DFT results

Crystal & Symmetry & Case & Functional & Result \\
\hline
cubic Ca1 Pb3 Te4 & Pm$\bar{3}$m, No. 221 & temperature: 600, bands: hse06, carriers: holes, doping: 19 & perturbation theory (r2SCAN) & electronic contribution to the dielectric constant as entered in AMSET 18.0 \\
orthorhombic O6 Ta2 Yb1 & Pnma, No. 62 & temperature: 300 & DFT-r2SCAN & phonon thermal conductivity along the c axis at 300 K from r2SCAN Boltzmann transport calculations 5.33 W m-1 K-1 \\